Q: What does r2SCAN on HSE06 geometries give for Pt_Ge in Ge-I (at the measured lattice, charge +1, spin 1/2, about C3v symmetry, nucleus: Ge with 1 Pt at 2.41 Å and 3 Ge at 2.46 Å, 2.41 Å from the atom with the most spin) (remark: sensitive to the k-mesh; rough, as it's sensitive to the k-mesh; the isotropic part lacks core polarization)?
A: The a_iso(⁷³Ge) is -65.0 MHz and the ⁷³Ge axial hyperfine parameter b (defined by A∥ = a + 2b) is -9.32 MHz.